Calculated properties

| compound | space group | system | method | remark | density of states at the Fermi level [states/(eV atom)] |
|---|---|---|---|---|---|
| ZrN | Fm3̄m, No. 225 | randomly placed Al atoms on Zr sites, defect-to-lattice-site ratio 5.8:100, corresponding to 12% of the zirconium positions | GGA-PBEsol | - | 0.31 |
| Ir | Fm3̄m, No. 225 | free-standing 0.63 nm diameter [110] nanowire, 6 atoms per unit cell | RPBE on rescaled r2SCAN geometries | the relaxation wasn't fully converged; functionals differ widely on its moments | 1.46 |
| CoSi | P2₁3, No. 198 | randomly placed Co atoms on Si sites, 24% of Si sites or 12.0 defects per 100 total sites, initial magnetic moments parallel | GGA-PBEsol | - | 0.86 |
| CuAl₂ | I4/mcm, No. 140 | randomly placed interstitial C atoms, 6.2 for every 100 atomic sites of the perfect crystal | r2SCAN on PBEsol geometries | - | 0.27 |